DFT results

gaseous Ni(acac)2 (acac: acetylacetonate) was studied in PBE0-D3(BJ)//ωB97X-D3(BJ) (remark: a ground state's spin is unsure), where its singlet–triplet splitting E(S) − E(T) equals 3.9 kJ mol⁻¹.
gaseous IrCl3 was studied in ωB97M(2)//PBE0-D3(BJ), where its relative energy of the singlet state with respect to the triplet equals 11.1 kJ mol⁻¹.